At the DFT-r2SCAN level, a (100)-oriented slab of AgCuW (thickness ≈ 11 Å, Ru substituted for the outermost Ag) shows a work function of 4.7 eV.

According to DFT-r2SCAN, a (101) slab of CaSc4Zn5 (space group P4/mmm) (9.9 Å slab) has a work function of 3.5 eV.

At the DFT-HSE06 level, a (010) slab of AlPdPt2Ti3Zn2 (space group Amm2) (19.3 Å slab) shows a work function of 4.5 eV.

At the DFT-PBEsol level, a (010) slab of MoSiTa (space group Ima2) (12.0 Å slab) shows a work function of 4.0 eV.

According to GAM, a (100)-oriented slab of Al2Au2Sr (approximately 9 Å thick, indexed in the ordered unit cell, with In on the outermost Al sites) has a work function of 3.8 eV.

According to mBEEF, a (11-20) slab of Co2La6Ni (space group P-31m) (10.3 Å slab) has a work function of 2.6 eV.

At the rMS-RPBEl level, a (110) slab of Mg2RhZr (space group P4mm) (9.2 Å slab) shows a work function of 3.7 eV.

According to DFT-HSE06, an atomically thin sheet of Se6Sn2Ta has a work function of 5.3 eV.